Calculated properties

CoNiAg in I4mm | DFT (PBEsol) | V/N: 12.6 A^3/atom
ordered Cd₀.₇₅Hg₀.₂₅Te in R3m, rhombohedral | PET-MAD-S 1.6 (machine-learned potential) | V/N: 35.3 A^3/atom
Ir4SO3Cl4 in P3m1 | rVV10 | V/N: 16.6 A^3/atom
ScIrGa₅ in P4/mmm, tetragonal | PET-OMat-S (machine-learned potential) | V/N: 17.5 A^3/atom
HfTi4S4Se6 in P3m1, -2.4% uniaxial strain along [1-100] | rVV10 | V/N: 21.7 A^3/atom
HfPtZn₂ in Fm3̄m, cubic | DFT-LDA | V/N: 14.5 A^3/atom
CsLi₂Cl₃ in Immm, orthorhombic | SevenNet-0+D3(BJ) (machine-learned potential) (remark: doubtful: it relaxed to a cell whose proportions differ from the given one's by over 8%) | V/N: 23.8 A^3/atom
Sc₂SiTe in R3̄m, rhombohedral, -1% (101̄0) biaxial strain | PET-OMat-S (machine-learned potential) | V/N: 22.9 A^3/atom
Au₃InBi₂ in I4/mmm, tetragonal | HSE06 hybrid DFT | V/N: 25.0 A^3/atom
In₂Ga₂N₃Sb in R3m, rhombohedral, under 4 GPa pressure | r2SCAN meta-GGA | V/N: 16.8 A^3/atom
Zr₃Sc₂Zn in P4/mmm, tetragonal | HSE06 hybrid DFT | V/N: 22.2 A^3/atom
Cd₂Si₂As₃N in C2, monoclinic | DFT (PBEsol) | V/N: 20.0 A^3/atom
La₃Zn₃SiGe₂ in R32, rhombohedral | DFT (PBEsol) | V/N: 22.2 A^3/atom
ordered In₀.₆Al₀.₄P₀.₂Sb₀.₈ in R3m, rhombohedral, +2% (0001) biaxial strain | DFT (PBEsol) | V/N: 31.3 A^3/atom
Pt₅Au in P4/mmm, tetragonal, +2.4% (001) biaxial strain | DFT (PBEsol) | V/N: 15.5 A^3/atom
HSF in P2₁2₁2₁, orthorhombic | r²SCAN+D3(BJ) (remark: doubtful: it relaxed to a cell whose proportions differ from the given one's by over 8%) | V/N: 12.2 A^3/atom